First-principles data

(100)-oriented Pt2CoW surface (I4/mmm), 3.8 Å film
functional: PBEsol
E_vac − E_F: 5.37 eV

Pt4NiAl4Co (Amm2)
functional: r2SCAN+rVV10
total magnetic moment per atom: 0.17 μB per atom

(001)-oriented AlAuMgCa surface (C2/m), 22.7 Å film
functional: r2SCAN
mean NN distance: 2.733 Å
film thickness measured between the outermost atomic centers: 21.79 Å
shortest interatomic distance d_min: 2.587 Å

A15 AuTa3
functional: SG4
near-Fermi-level density of states (DOS, window half-width ≈ 0.4 eV): 1.105 states/eV per atom

Rh2LaSi2N (I4/mmm)
functional: PBEsol
heat of formation: -1.20 eV per atom

Hf2S (P6_3/mmc)
functional: HSE06
calculated electronic band gap: 0.00 eV

Hf2GeSb (R3m), Bi substituting for Sb, 1 in 13
functional: PET-MAD-S 1.6 (machine-learned potential)
ΔE_sub: 0.69 eV

Pt7Ag2 (P-31m), (0001) surface, 6.9 Å film
functional: PBEsol
remark: doubtful
near-Fermi-level density of states (DOS, window half-width ≈ 0.2 eV): 1.403 states/eV per atom

Zr3Hf3B3N2 (Cm)
functional: MS-B86bl
remark: doubtful: it includes the strain energy of another functional's geometry
heat of formation: -0.94 eV per atom

(110)-oriented InTlF3 surface (C2/m), 8.4 Å film
functional: r2SCAN
ionization potential: 6.21 eV

PbCr2Tl2O8 (R-3m), substitutional cobalt on the chromium site, 1 in 4
functional: MS-B86bl
remark: doubtful: it includes the strain energy of another functional's geometry
ΔE_sub: 5.43 eV

Pt2Ca3Ge3 (P2_1/m), neutral carbon in an interstitial position, 32-atom cell
functional: mBEEF
near-Fermi-level density of states (DOS, window half-width ≈ 0.4 eV): 0.449 states/eV per atom

(001)-oriented BiUTe surface (P4/nmm), 8.9 Å film
functional: LDA
remark: doubtful: it includes the strain energy of another functional's geometry
surface energy per unit area: 0.65 J m⁻²

Al2Au4ScCa (R-3m)
functional: MN15-L
near-Fermi-level density of states (DOS, window half-width ≈ 0.4 eV): 0.383 states/eV per atom

TaCaAs2 (R-3m), substitutional silicon on the arsenic site, 1 in 14
functional: r2SCAN+D3(BJ)-ATM+SOC
near-Fermi-level density of states (DOS, window half-width ≈ 0.4 eV): 0.423 states/eV per atom

Zr5SnGe2 (Fmmm), Sb substituting for Ge, 1 in 8
functional: PET-OMat-S (machine-learned potential)
ΔE_sub: 0.37 eV